amorphous SiO2 (4.1 OH/nm²), etch step (*O)2SiF(OH) + HF(g) → (*O)SiF2(OH) + *OH (HF breaking the Si-O back bond), one Si at the site coordinated before the step to F at 1.59 Å and O at 1.59, 1.61 and 1.63 Å, 1.45 nm² simulation cell / HSE06-D3(BJ)//r²SCAN+rVV10 (remark: r2SCAN+rVV10 missed its lab check on barriers; a higher saddle may lie on the way; one patch of a glass that a learned potential made; one site of one small amorphous model; the reference surface relaxed to a lower form; the surface is metastable, as it has a lower form) / barrier height measured from the adsorbed state 1.19 eV / relative energy of the transition state, with the separated reactants as zero 0.53 eV / Ea,rev 0.81 eV
Br/Si(001)-(2×1), reaction H2(g) + Br* → H* + HBr(g) (exchange with a surface group; the two bonds swap partners) at a surface Si atom, cell cross-section 2.36 nm² parallel to the surface / HSE06-D3(BJ)//r²SCAN+rVV10 (remark: not checked against measurements) / ΔE‡ (from the adsorbed state) 1.98 eV / ΔE‡ measured from the infinitely separated reactants 1.93 eV / ΔE‡_rev (adsorbed products) 1.31 eV